Computed values

- asymmetric 81° grain boundary (4 -1 -3)/(2 -1 -15) in D023 Al3Zr: PBEsol + Landauer transport (remark: the same calculation in r2SCAN missed its lab check on pure metals' clean boundaries; a form of nearly equal energy has another resistance) resistance–area product (RA) 3.20 fΩ m², average electron reflection coefficient, incident from the (4 -1 -3) grain 60.6 %, average electron reflection coefficient, incident from the (2 -1 -15) grain 49.6 %, specific Landauer conductance (per unit area) 0.1720 ×10¹⁵ S/m²
- isolated Ba⁰–Re⁰ atom pair, lowest electronic state found, head-on collision, by centre-of-mass energy: scalar-relativistic r2SCAN (remark: not checked against measurements; lacks spin-orbit coupling, which matters here) minimum interatomic separation R_min in a collision at 1 eV 2.015 Å, minimum interatomic separation R_min in a collision at 3 eV 1.912 Å, minimum interatomic separation R_min in a collision at 10 eV 1.730 Å, minimum interatomic separation R_min in a collision at 30 eV 1.522 Å, minimum interatomic separation R_min in a collision at 100 eV 1.260 Å
- Ru(chd)(CO)3 adsorbed on Ru(10-15), chd: 1,3-cyclohexadiene: detailed balance with unit sticking on rev-vdW-DF2 (remark: this method missed its lab check on binding energies; some starts fell apart, so it may be short-lived) log10 of the desorption rate constant in s⁻¹ at 200 °C -22.5, log10 of the desorption rate constant in s⁻¹ at 300 °C -14.9, log10 of the desorption rate constant in s⁻¹ at 400 °C -9.6
- isolated In⁰–Tl⁰ atom pair, lowest electronic state found, relative to the separate atoms: scalar-relativistic Hartree-Fock (remark: not checked against measurements) pair interaction energy at an interatomic distance of 0.4 Å 8667.4 eV, pair interaction energy at an interatomic distance of 0.45 Å 6063.4 eV, pair interaction energy at an interatomic distance of 0.5 Å 4394.0 eV, pair interaction energy at an interatomic distance of 0.6 Å 2477.5 eV, pair interaction energy at an interatomic distance of 0.7 Å 1441.0 eV, pair interaction energy at an interatomic distance of 0.8 Å 861.1 eV